DFT results

[BEEF-vdW on rev-vdW-DF2 geometries] clean Al(111), ordered monolayer of the alkyne C10H18 (R-C≡CH → RCC* + ½ H2, R = octyl), 4.15 molecules per square nanometre, with 2 in the computational cell (remark: not checked against measurements): bare-substrate work function = 4.27 eV
[optB88-vdW on rev-vdW-DF2 geometries] clean Ta(110), ordered monolayer of the phosphonic acid C6H7O3P (R-PO(OH)2 → RPO3* + H2, R = phenyl), 4.35 molecules per square nanometre, with 2 in the computational cell (remark: not checked against measurements; noisy by about 0.05 eV): bare-substrate work function = 4.99 eV
[r2SCAN+rVV10 on rev-vdW-DF2 geometries] bare Ir(111), ordered monolayer of the phosphonic acid C6H2F5O3P (R-PO(OH)2 → RPO3H* + ½ H2, R = pentafluorophenyl), 3.14 molecules per nm², 2 per cell (remark: not checked against measurements): bare-substrate work function = 5.64 eV